According to PBEsol ΔSCF on r2SCAN+rVV10 geometries, an N atom (in C6H19N3OTa; bonded to 2 C and Ta; N-C 1.45 to 1.46 Å, N-Ta 2.00 Å) of the adsorbed product of the step O-Ta(NMe2)4* + H2O → O-Ta(NMe2)3(OH)* + HNMe2 (earlier: Ta(NMe2)5 binds at O-H and loses NMe2 as HNMe2) on α-cristobalite SiO2(101) with 4.9 single silanols per nm² (coverage 0.61 per nm²) (remark: not checked against measurements; the product may have lower forms) has a core-level N 1s binding-energy shift (relative to N bonded to 2 C and Ta in gaseous Ta(NMe2)5, the mean over its unlike such atoms) of 0.75 eV.
At the r2SCAN ΔSCF on r2SCAN+rVV10 geometries level, an N atom (bonded to 2 C and Sn, and to In of the surface) of intact adsorbed Sn(NMe2)4 on bare amorphous InGaZnO4 (coverage 0.86 per nm²) (remark: not checked against measurements; one small patch, and a learned potential made the glass) shows a XPS chemical shift of N 1s relative to nitrogen bonded to 2 C and Sn in gaseous tetrakis(dimethylamino)tin of 0.61 eV, an initial-state N 1s CLS (ref.: N bonded to 2 C and Sn in gas-phase Sn(NMe2)4) of 1.96 eV and a final-state (screening) part of the N 1s shift (relative to N bonded to 2 C and Sn in gaseous Sn(NMe2)4) of -1.35 eV.